DFT results

With PBEsol ΔSCF on r²SCAN+rVV10 geometries, we obtain for an N atom (in C4H13N2Si; bonded to 2 C and Si) of reacted SiH(NMe2)3 (split into C4H13N2Si (on Al and N) and C2H6N (on Al)) on bare AlN(10-10) (coverage 1.08 per nm²) (remark: its lab check passed, but had no case like this; other products may be lower) a binding energy E_b of the nitrogen 1s level with respect to the vacuum level of the surface without adsorbates (calibrated to one measured line) of 403.64 eV and a ΔE_B(N 1s) relative to the substrate line of 2.28 eV.
Calculations on an N atom (in C12H34N4Zr; bonded to H, 2 C and Zr) of reacted Zr(NEtMe)4 (turned into C12H34N4Zr (with H2 from the slab, on O)) on (101) face of alpha-cristobalite SiO2 carrying 4.9 hydroxyls per square nanometre as single silanols (coverage 0.61 per nm²) with r²SCAN ΔSCF on r²SCAN+rVV10 geometries (remark: its lab check passed, but had no case like this; other products may be lower) yield a binding energy E_b of the nitrogen 1s level with respect to the vacuum level of the surface without adsorbates (calibrated to one measured line) of 405.67 eV.
With RPBE ΔSCF on r²SCAN+rVV10 geometries, we obtain for an N atom (bonded to 3 F, and to Ru of the surface) of intact adsorbed NF3 on clean Ru(0001) (coverage 0.99 per nm²) (remark: its lab check passed, but had no case like this; at best metastable, as a reacted form is lower) a binding energy of the N 1s photoemission line (zero at the Fermi level, calibrated using one measured line) of 404.20 eV.
With PBEsol ΔSCF on r²SCAN+rVV10 geometries, we obtain for a surface N atom (bonded to H and Si, and to Zr of the adsorbate; accepting an H bond from N, donating an H bond to N; 0.1 Å above the adsorbate-free surface's top heavy atom) beside the adsorbed product of the step N-H* + ZrCp(NMe2)3 → N-Zr(C5H5)(NMe2)2* + HNMe2 on NH2/NH-terminated β-Si3N4(0001) with 6.0 NH2 nm⁻² and 6.0 NH nm⁻² (coverage 0.67 per nm²) (remark: its lab check passed, but had no case like this; the product may have lower forms) a binding energy E_b of the nitrogen 1s level with respect to the vacuum level of the surface without adsorbates (calibrated to one measured line) of 400.36 eV and a ΔE_B(N 1s) relative to the substrate line of -0.19 eV.
With r²SCAN ΔSCF on r²SCAN+rVV10 geometries, we obtain for an N atom (in C8H25N4Zr; bonded to 2 C and Zr; one of 2 alike) of reacted Zr(NMe2)4 (turned into C8H25N4Zr (with H from the slab, on Hf and O)) on amorphous HfO2 surface at a coverage of 6.7 OH per nm² (coverage 0.84 per nm²) (remark: its lab check passed, but had no case like this; one small patch, and a learned potential made the glass; other products may be lower) a binding energy E_b of the nitrogen 1s level with respect to the vacuum level of the surface without adsorbates (calibrated to one measured line) of 402.41 eV.
With PBEsol ΔSCF on r²SCAN+rVV10 geometries, we obtain for a surface N atom (bonded to 5 Ti, and to Mo of the adsorbate; 0.1 Å above the adsorbate-free surface's top heavy atom) beside intact adsorbed MoCl5 on bare (100) face of TiN (coverage 0.86 per nm²) (remark: its lab check passed, but had no case like this; may be in another magnetic state) a binding energy of the N 1s photoemission line (zero at the Fermi level, calibrated using one measured line) of 397.55 eV and a ΔE_B(N 1s) relative to the substrate line of 0.11 eV.
With r²SCAN ΔSCF on r²SCAN+rVV10 geometries, we obtain for an N atom (in C9H17HfN2; bonded to 2 C and Hf, and to Si of the surface) of the adsorbed product of the step HfCp(NMe2)3 → Hf(C5H5)(NMe2)2* + NMe2* on bare Si(100), with buckled dimers (p(2×2)) (coverage 0.85 per nm²) (remark: its lab check passed, but had no case like this; the product may have lower forms) a binding energy E_b of the nitrogen 1s level with respect to the vacuum level of the surface without adsorbates (calibrated to one measured line) of 404.46 eV.
With PBEsol ΔSCF on r²SCAN+rVV10 geometries, we obtain for an N atom (bonded to 2 C and Si) of intact adsorbed SiH3(NiPr2) on Mo(110), with half a layer of O in threefold hollows (2×1) (coverage 0.89 per nm²) (remark: its lab check passed, but had no case like this; at best metastable, as a reacted form is lower; the hole is probably overscreened in this small cell) a binding energy of the N 1s photoemission line (zero at the Fermi level, calibrated using one measured line) of 398.38 eV.